amorphous In-Ga oxide (In:Ga = 1:5), O atom (bonded to 1 In and 2 Ga at 1.86 to 2.04 Å), defect-free, quenched sample 7 by HSE06 on r²SCAN geometries (remark: such values missed their lab check; a learned potential made the glass) => ¹⁷O quadrupole coupling constant (C_Q) 5.41 MHz
cubic Y₂O₃ [Ia3̄], Al_Y–v_O complex, charge +2, C1 symmetry, local vibrational mode: the 2nd highest of 3, mostly of atoms other than the defect's Al by r²SCAN (remark: its lab check passed, but had no case like this; the structure may be metastable in r2SCAN; may lie within the host's longitudinal optical band) => harmonic vibrational frequency 654 cm^-1, harmonic vibrational frequency with ¹⁸O substituted for ¹⁶O at an O site 1.83 Å from the defect Al atom 639 cm^-1
amorphous InGaZnO_x (In/Ga/Zn molar ratio 3/1/1), O atom (bonded to 2 In and 1 Ga; 3.23 Å from the defect) at an O vacancy with one H 3.6 Å away (charge -1; as H on metal; the missing O was bonded to 3 In; the metals nearest to the vacant site are Ga at 1.7 Å, In at 1.7 Å, In at 2.3 Å, In at 3.1 Å and In at 3.1 Å) by LAK on r²SCAN geometries (remark: such values missed their lab check; a learned potential made the glass; it may ionize in a larger cell; metals trap two of the electrons, and in HSE06 such forms are almost never as stable as charge +1) => ¹⁷O quadrupole coupling constant (C_Q) 5.58 MHz
O interstitial in amorphous In₂O₃ by HSE06 (relaxed in HSE06) (remark: a learned potential made the glass; not checked against measurements; it may sooner change its charge at most sites; a lower hop is often missed) => standard deviation over sites of the lowest single-hop barrier (charge 0, the O-O bond passes to another pair of O) 0.18 eV
gas-phase dissociative ionization e⁻ + HiPr-fmd → iPr-fmd + H⁺ + 2 e⁻, parent molecule: N,N'-diisopropylformamidine by CCSD(T)//ωB97X-D3(BJ) => thermodynamic energy threshold E_thr at 0 K 17.68 eV
wurtzite ZnO [P63mc], S on O's site, charge +1, spin 1/2, about C1 symmetry, nucleus: O with 4 Zn at 1.96 to 1.98 Å, 3.24 Å from the atom with the most spin by HSE06 (remark: this charge is never the stable one; not fully relaxed; probably depends on the cell's size; sensitive to the k-mesh) => e²qQ/h for ¹⁷O -1.03 MHz, EFG asymmetry parameter η 0.58, net spin within the atom's Voronoi cell 0.031 electrons, atomic s spin population ρs (PAW sphere) 0.001 electrons, spin-up minus spin-down p occupation in the atom's PAW sphere 0.029 electrons
single Pt adatom on the W(100) surface by r²SCAN+rVV10 (remark: the slab's magnetism may be an artefact) => minimum adatom–W distance at the TS of the lowest-barrier hop 2.48 Å, height h at the TS of the most favorable hop, above the top atom of the clean surface 1.97 Å, q_Bader(TS), lowest-barrier hop -0.82 e, absolute Hirshfeld spin moment of the adatom at the saddle point of the easiest hop 0.00 μ_B
cassiterite (SnO₂), Ni_Sn, net spin 0 μB at charge 0 and 1 μB at charge -1, in a metastable form at charge -1 by HSE06 (remark: from an extrapolated curve; such barriers missed their lab check, and real ones can be far lower) => classical electron capture barrier at charge 0 from the configuration coordinate diagram 0.10 eV